DFT results

crystal  symmetry  method  density of states within about 0.2 eV of the Fermi level [states/eV per atom]  shear modulus (Hill average) [GPa]  Young's modulus (Hill average) [GPa]  elastic constant C11 [GPa]  elastic constant C12 [GPa]  elastic constant C13 [GPa]
WTiMoS6  P3m1  rVV10  0.218  31.64  79.72  190.8  58.10  14.67